Ca₃Pt₄Si₂ (C2/m, #12) by r2SCAN+SOC -> DOS within ~0.2 eV of EF 0.477 states/eV per atom
Y₃Ru₂Au (P4/mmm, #123) by MS0 -> DOS within ~0.2 eV of EF 0.515 states/eV per atom
Mg₃PdAl₃Ge₂ (P-62m, #189), (10-10) slab, slab thickness = 11.7 Å by r2SCAN+rVV10 -> DOS within ~0.2 eV of EF 0.259 states/eV per atom
TaNbMoP₃ (Amm2, #38), (010) slab, slab thickness = 9.8 Å by DFT-r2SCAN (remark: doubtful: the cells may differ in a second way, such as a distortion that only some of them made, so their differences needn't come from the stated change) -> DOS within ~0.2 eV of EF 0.539 states/eV per atom
Ta2WMn (Fm-3m), (110) surface, 6.6 Å film by DFT-r2SCAN -> DOS within ~0.2 eV of EF 0.927 states/eV per atom, degree of spin polarisation around EF -13.79 %, maximum site-projected spin moment 3.621 μB
CaPt₆B₂ (P6/mmm, #191), (10-11) slab, slab thickness = 3.6 Å by DFT-HSE06 -> DOS within ~0.2 eV of EF 0.254 states/eV per atom
U2PN2 (P-3m1), (10-11) surface, 8.7 Å film by optPBE-vdW (remark: doubtful: the average over energy may be far from the value at the Fermi level itself, and can even change the other way) -> DOS within ~0.2 eV of EF 1.543 states/eV per atom
Sc₃NiZn₂ (P4/mmm, #123), (110) slab, slab thickness = 9.1 Å by BEEF-vdW -> DOS within ~0.2 eV of EF 0.931 states/eV per atom
Rb2TiF5 (Immm), (010) surface, 9.5 Å film by DFT-PBEsol -> DOS within ~0.2 eV of EF 0.444 states/eV per atom, degree of spin polarisation around EF 90.81 %, maximum site-projected spin moment 0.822 μB
HgCd₂ (I4/mmm, #139), (001) slab, slab thickness = 17.3 Å by DFT (LDA) (remark: doubtful) -> DOS within ~0.2 eV of EF 0.458 states/eV per atom
tetragonal U₃Si, (101) slab, slab thickness = 4.8 Å by DFT-HSE06 -> DOS within ~0.2 eV of EF 1.094 states/eV per atom
LaGa₃ (C2/m, #12), (001) slab, slab thickness = 20.8 Å by DFT-PBEsol -> DOS within ~0.2 eV of EF 0.314 states/eV per atom
VRu₄Ge₃ (I4/mmm, #139), (100) slab, slab thickness = 8.4 Å by DFT-HSE06 -> DOS within ~0.2 eV of EF 0.241 states/eV per atom, maximum site-projected spin moment 0.801 μB
AgCu₂Al₂ (P4/mbm, #127) by PBEsol+D3 -> DOS within ~0.2 eV of EF 0.269 states/eV per atom
Gd₂CoAl₄Ge₂ (I4/mmm, #139) by vdW-DF2 -> DOS within ~0.2 eV of EF 0.391 states/eV per atom, degree of spin polarisation around EF -35.62 %, maximum site-projected spin moment 6.760 μB
SrMn₂C₂ (I4/mmm, #139) by optPBE-vdW -> DOS within ~0.2 eV of EF 0.658 states/eV per atom, degree of spin polarisation around EF -37.17 %, maximum site-projected spin moment 1.665 μB
Ti7Rh (Immm), (100) surface, 6.1 Å film by DFT-r2SCAN -> DOS within ~0.2 eV of EF 1.450 states/eV per atom
Ti₂Ni₂CuAl₅ (P4/mbm, #127), (100) slab, slab thickness = 4.3 Å by HSE12 -> DOS within ~0.2 eV of EF 0.430 states/eV per atom
Sc6PtTe2 (P-62m), (10-10) surface, 6.7 Å film by r2SCAN+SOC -> DOS within ~0.2 eV of EF 1.163 states/eV per atom
Zr₃Rh₂AuAl₃ (P-62m, #189), (10-10) slab, slab thickness = 12.5 Å by DFT-PBEsol -> DOS within ~0.2 eV of EF 0.647 states/eV per atom
MgTiIrPt (I-4m2) by WC -> DOS within ~0.2 eV of EF 0.306 states/eV per atom, Fermi-surface average of vF 6.090 10⁵ m/s
CaPtP (P-6m2, #187), (11-20) slab, slab thickness = 16.1 Å by r2SCAN+D3(BJ)+SOC -> DOS within ~0.2 eV of EF 0.509 states/eV per atom
Sc₂SbBi (Pbcm, #57), (010) slab, slab thickness = 10.8 Å by DFT-PBEsol -> DOS within ~0.2 eV of EF 0.232 states/eV per atom
Sc₃Rh₄Cu (R-3m, #166), (10-10) slab, slab thickness = 3.8 Å by DFT-r2SCAN -> DOS within ~0.2 eV of EF 0.580 states/eV per atom